First-principles data

| crystal | space group | theory | remark | enthalpy of formation [eV per atom] |
|---|---|---|---|---|
| CaIrIn2 | Cmcm | rSCAN | doubtful: it includes the strain energy of another functional's geometry | -0.5 |